First-principles data

crystal, symmetry, system, functional, remark, result
Hf3ZrCN3, Pm-3m, "Cl substituting for N, 1 in 12", DFT-r2SCAN, -, substitution energy E_sub 4.68 eV
orthorhombic GeO, No. 29, "freestanding sheet, N = 2 layers", DFT-HSE06, -, E_vac − E_VBM 5.85 eV
rhombohedral ZnCd₂BeS₄(112̄0) surface, No. 160, 5.8 Å thick film, DFT-HSE06, -, E_vac − E_CBM 3.46 eV
Zr4RhGe, I422, "(100) surface, 13.1 Å film", HISS+SOC, doubtful: it includes the strain energy of another functional's geometry, surface energy σ 2.12 J/m²
orthorhombic WB, -, "phosphorus on the boron site (PB), doped with 7.14% phosphorus", DFT-HSE06, -, N(E) within ~0.4 eV of EF 0.295 states/eV per atom
Mn2CrCo6Ge3, C2/m, -, N12, -, computed Eg 0.00 eV
hexagonal Ni₆MgGe₆(101̄1) surface, No. 191, 3.8 Å thick film, DFT-r2SCAN, -, surface energy σ 1.15 J/m²
orthorhombic BaNCOI(001) surface, No. 62, 11.8 Å thick film, HSE12s, -, E_vac − E_VBM 6.48 eV
trigonal ordered In₀.₅Al₀.₅P₀.₅Sb₀.₅(112̄0) surface, No. 156, 4.2 Å thick film, PBEsol+D3(BJ), doubtful: it includes the strain energy of another functional's geometry, surface energy σ 0.69 J/m²
Ca3Ta3WN7Cl, Cm, middle pair, DFT-HSE06, doubtful: it includes the strain energy of another functional's geometry, pair binding energy (negative = bound) -3.901 eV
cubic IrCrVSi(110) surface, No. 216, 4.1 Å thick film, r2SCAN+SOC, doubtful, net magnetic moment μ 0.47 Bohr magnetons per atom
orthorhombic MgBa₂AsSb, No. 36, -, HISS+SOC, -, computed minimum direct band gap 1.809 eV; harmonic mean of the directional hole effective masses 0.324 m_e
tetragonal Ga₃RhCa(100) surface, No. 107, 12.6 Å thick film, optB88-vdW, doubtful: the cell's symmetry or starting geometry may have kept it from a lower structure, N(E) within ~0.2 eV of EF 0.545 states/eV per atom
rhombohedral RhMg₂Sr, No. 160, -, DFT-r2SCAN, -, a 4.600 Å; length of lattice vector c 17.01 Å
monoclinic Si₅C, No. 8, -, DFT-PBEsol, -, N(E) within ~0.4 eV of EF 0.088 states/eV per atom
cubic V₂FeO₄, No. 227, -, DFT-HSE06, -, maximum local spin moment 3.580 μB